crystal & space group & theory & remark & energy of mixing from ScAg and MgAg in the Pm-3m structure [meV/atom] \\
\hline
MgScAg2 & P4/mmm, #123 & GGA-PBEsol & doubtful: it includes the strain energy of another functional's geometry & 45.49 \\